Compound  Symmetry  System  Method  Result
TiN  Fm-3m  Mn migration by the vacancy mechanism, on N's site, paired with a vacancy of N  r2SCAN  Bader charge of Mn (in the lowest state) -0.93 e; magnetic moment of Mn (in the lowest state) 0.0 μB; relaxation volume (in the lowest state) 9.8 Å³; shortest Mn-Ti distance (in the lowest state) 2.04 Å; shortest Mn-N distance (in the lowest state) 2.18 Å
RuAl  Pm-3m  vacancy-assisted Mn migration, replacing aluminum, with an aluminum-site vacancy as its partner  r2SCAN  Bader charge of Mn (at the transition state) 0.76 e; magnetic moment of Mn (at the transition state) 3.52 μB; relaxation volume (at the transition state) 2.3 Å³; shortest Mn-Ru distance (at the transition state) 2.36 Å
gaseous tricarbonyl(methylcyclopentadienyl)manganese (Mn(MeCp)(CO)3)  -  Mn atom (bonded to 8 C), free molecule  r2SCAN on r2SCAN+rVV10 geometries  Bader charge of Mn (ground state) 0.97 e; Bader charge of Mn (with the core hole, counting its charge) 0.81 e
TiC  Fm-3m  Mn on C's site  r2SCAN  Bader charge of Mn -0.21 e; magnetic moment of Mn 2.41 μB; relaxation volume 11.2 Å³; shortest Mn-Ti distance 2.15 Å; shortest Mn-C distance 2.27 Å